We ran r2SCAN meta-GGA on a Zn atom (bonded to 4 O; to 5 O without the defect; 2.34 Å from the defect) at an O vacancy holding one H (charge +1; as H on metal; the missing O was bonded to 1 Ga and 3 Zn; nearest metals Zn at 1.8 Å, Zn at 2.0 Å, Zn at 2.3 Å, Ga at 2.9 Å and Zn at 3.4 Å) in In-Ga-Zn oxide (amorphous, 2:1:3 metal atomic ratio) (remark: such values missed their lab check; a learned potential made the glass) and found that its ⁶⁷Zn quadrupolar coupling constant C_Q is -10.7 MHz and its electric field gradient asymmetry parameter is 0.47.
When a Zn atom (bonded to 4 O; 2.33 Å from the defect) at an O vacancy (charge +2; the missing O was bonded to 1 Ga and 3 Zn; nearest metals Zn at 2.3 Å, Zn at 2.4 Å, Zn at 2.7 Å, Ga at 3.0 Å and Ga at 3.5 Å) in amorphous Ga-Zn oxide (Ga:Zn = 1:2) is calculated with r2SCAN meta-GGA (remark: such values missed their lab check; a learned potential made the glass), the ⁶⁷Zn quadrupolar coupling constant C_Q is -25.1 MHz and the electric field gradient asymmetry parameter is 0.20.
We ran HSE06 on r²SCAN geometries on a Zn atom (bonded to 4 O; to 5 O without the defect; 2.63 Å from the defect) at interstitial H (charge -1; as a hydroxyl; nearest metals Zn at 2.3 Å, Zn at 2.3 Å, Zn at 2.6 Å, Zn at 2.7 Å and In at 2.8 Å) in In-Ga-Zn oxide (amorphous, 1:3:6 metal atomic ratio) (remark: such values missed their lab check; a learned potential made the glass; metals trap two of the electrons, and in HSE06 such forms are almost never as stable as charge +1) and found that its ⁶⁷Zn quadrupolar coupling constant C_Q is 20.6 MHz.
When a Zn atom (bonded to 4 O; 3.49 Å from the defect) at interstitial H (charge +1; as a hydroxyl; nearest metals Zn at 2.4 Å, In at 2.6 Å, In at 2.8 Å, In at 2.8 Å and In at 3.4 Å) in amorphous indium zinc oxide with an atomic In:Zn ratio of 2:1 is calculated with LAK on r²SCAN geometries (remark: such values missed their lab check; a learned potential made the glass; includes a lasting rearrangement of the glass), the ⁶⁷Zn quadrupolar coupling constant C_Q is 25.4 MHz.
We ran LAK on r²SCAN geometries on a Zn atom (bonded to 4 O; 3.56 Å from the defect) at an O vacancy holding two H (charge +2; as one H on metal and a hydroxyl; the missing O was bonded to 1 In and 3 Zn; nearest metals In at 1.9 Å, Zn at 2.2 Å, Zn at 2.2 Å, Zn at 2.3 Å and In at 3.3 Å) in amorphous indium zinc oxide with an atomic In:Zn ratio of 1:3 (remark: such values missed their lab check; a learned potential made the glass) and found that its ⁶⁷Zn quadrupolar coupling constant C_Q is 13.0 MHz.
When a Zn atom (neighbours O at 1.94, 1.99 and 2.01 Å; H at 1.68 Å; nearest metal Zn at 2.94 Å; 1.68 Å from the defect) at an O vacancy holding two H (charge +2; as one H on metal and a hydroxyl; the missing O was bonded to 2 In and 2 Zn; nearest metals Zn at 1.9 Å, In at 2.4 Å, Zn at 2.7 Å, In at 2.7 Å and Zn at 3.1 Å) in amorphous In-Zn oxide (In:Zn = 1:2) is calculated with r2SCAN meta-GGA (remark: such values missed their lab check; a learned potential made the glass), the ⁶⁷Zn quadrupolar coupling constant C_Q is -15.3 MHz and the electric field gradient asymmetry parameter is 0.67.
We ran LAK on r²SCAN geometries on a Zn atom (bonded to 3 O; 3.77 Å from the defect) at an O vacancy holding one H (charge +1; as H on metal; the missing O was bonded to 4 Zn; nearest metals Zn at 1.9 Å, Zn at 2.0 Å, Zn at 2.1 Å, Zn at 2.1 Å and Zn at 3.5 Å) in amorphous indium zinc oxide with an atomic In:Zn ratio of 1:5 (remark: such values missed their lab check; a learned potential made the glass) and found that its ⁶⁷Zn quadrupolar coupling constant C_Q is 52.0 MHz.
When a Zn atom (bonded to 4 O; 3.43 Å from the defect) at interstitial H (charge +1; as a hydroxyl; nearest metals Zn at 2.4 Å, Ga at 2.5 Å, Zn at 2.6 Å, Ga at 2.6 Å and Zn at 2.8 Å) in amorphous Ga-Zn oxide (Ga:Zn = 1:5) is calculated with HSE06 on r²SCAN geometries (remark: such values missed their lab check; a learned potential made the glass), the ⁶⁷Zn quadrupolar coupling constant C_Q is -25.5 MHz.
When a Zn atom (bonded to 4 O; 3.32 Å from the defect) at an O vacancy holding one H (charge -1; as H on metal; the missing O was bonded to 1 In and 2 Zn; nearest metals Zn at 1.6 Å, Zn at 1.8 Å, In at 1.8 Å, Zn at 2.8 Å and In at 2.9 Å) in In-Ga-Zn oxide (amorphous, 1:1:4 metal atomic ratio) is calculated with r2SCAN meta-GGA (remark: such values missed their lab check; a learned potential made the glass; metals trap two of the electrons, and in HSE06 such forms are almost never as stable as charge +1), the ⁶⁷Zn quadrupolar coupling constant C_Q is 15.1 MHz and the electric field gradient asymmetry parameter is 0.54.
When a Zn atom (bonded to 4 O at 1.91 to 2.00 Å) (the higher in coupling of 2 such) in In-Ga-Zn oxide (amorphous, 2:1:2 metal atomic ratio) (quenched structure 5, no defects) is calculated with r²SCAN with semicore states (remark: such values missed their lab check; a learned potential made the glass), the ⁶⁷Zn quadrupolar coupling constant C_Q is -19.6 MHz.
We ran HSE06 on r²SCAN geometries on a Zn atom (bonded to 4 O; 3.84 Å from the defect) at an O vacancy (charge +2; the missing O was bonded to 1 In, 1 Ga and 1 Zn; nearest metals Ga at 2.4 Å, In at 2.5 Å, Zn at 2.6 Å, Ga at 2.8 Å and Zn at 3.3 Å) in amorphous InGaZnO4 of low density (5.24 g/cm³) (remark: such values missed their lab check; a learned potential made the glass) and found that its ⁶⁷Zn quadrupolar coupling constant C_Q is -26.6 MHz.
We ran HSE06 on r²SCAN geometries on a Zn atom (bonded to 4 O and 1 H; to 5 O without the defect; 1.79 Å from the defect) at an O vacancy holding one H (charge +1; as H on metal; the missing O was bonded to 2 In and 2 Zn; nearest metals Zn at 1.7 Å, Zn at 1.8 Å, In at 2.5 Å, In at 2.7 Å and Zn at 3.6 Å) in In-Ga-Zn oxide (amorphous, 3:1:1 metal atomic ratio) (remark: such values missed their lab check; a learned potential made the glass) and found that its ⁶⁷Zn quadrupolar coupling constant C_Q is 18.1 MHz.
We ran HSE06 on r²SCAN geometries on a Zn atom (bonded to 4 O; 3.27 Å from the defect) at an O vacancy (charge +2; the missing O was bonded to 2 Ga and 1 Zn; nearest metals Zn at 1.9 Å, Ga at 1.9 Å, Ga at 3.0 Å, Zn at 3.3 Å and Ga at 3.5 Å) in amorphous gallium zinc oxide with an atomic Ga:Zn ratio of 2:1 (remark: such values missed their lab check; a learned potential made the glass) and found that its ⁶⁷Zn quadrupolar coupling constant C_Q is 26.1 MHz.
We ran HSE06 on r²SCAN geometries on a Zn atom (bonded to 3 O; 2.37 Å from the defect) at interstitial H (charge -1; as a hydroxyl; nearest metals Zn at 2.4 Å, Zn at 2.5 Å, Ga at 2.6 Å, Zn at 2.7 Å and Ga at 2.9 Å) in amorphous gallium zinc oxide with an atomic Ga:Zn ratio of 1:1 (remark: such values missed their lab check; a learned potential made the glass; metals trap two of the electrons) and found that its ⁶⁷Zn quadrupolar coupling constant C_Q is 48.6 MHz.
When a Zn atom (bonded to 4 O; 3.97 Å from the defect) at an O vacancy (charge 0; the missing O was bonded to 4 In; nearest metals In at 1.8 Å, In at 1.9 Å, In at 1.9 Å, In at 3.6 Å and In at 3.7 Å) in In-Ga-Zn oxide (amorphous, 5:1:3 metal atomic ratio) is calculated with LAK on r²SCAN geometries (remark: such values missed their lab check; a learned potential made the glass), the ⁶⁷Zn quadrupolar coupling constant C_Q is 15.4 MHz.
When a Zn atom (bonded to 4 O; 3.11 Å from the defect) at interstitial H (charge +1; as a hydroxyl; nearest metals In at 2.6 Å, In at 2.7 Å, In at 2.7 Å, Ga at 2.8 Å and In at 3.0 Å) in In-Ga-Zn oxide (amorphous, 3:2:1 metal atomic ratio) is calculated with HSE06 on r²SCAN geometries (remark: such values missed their lab check; a learned potential made the glass), the ⁶⁷Zn quadrupolar coupling constant C_Q is 18.1 MHz.